Crystal  Symmetry  Method  Formation energy [eV per atom]  experimental value
Cu2Co2O3  Amm2, #38  r²SCAN+U  -0.8  -
NiWO4  P2_12_12, #18  r²SCAN+U  -1.8  NiWO4 (P2/c): formation enthalpy = -270.9 kcal/mol (298 K)
Cu2PtSi  C2/c, #15  DFT (r2SCAN)  -0.3  -
Na2Mg6(CO3)7  P-3  hybrid DFT (HSE06)  -2.1  -
NbIn3Sn  R-3m  r²SCAN+rVV10  -0.1  -
NiSb2Te5  P3, #143  r²SCAN+rVV10  -0.1  -
Cs3Sm7Te12  Pmn2_1, #31  HSEsol  -1.7  -
PbSi6  R-3m, #166  DFT (r2SCAN)  0.1  -
TaMn  I41/amd  DFT (r2SCAN)  0.0  -
MnVF5  C2/c, #15  r²SCAN+U  -3.1  -
CeYH4  P4/mmm, #123  DFT (r2SCAN)  -0.7  -
Hf3In2Ga  I4mm, #107  DFT (r2SCAN)  -0.3  -